DFT results

## C5 Ge1 Pb5 Sn1 (Cm, monoclinic)
PBEsol results
formation energy: 1.24 eV atom⁻¹

## C6 Si5 Sn1 (P31m, trigonal)
PBEsol results
formation energy: -0.03 eV atom⁻¹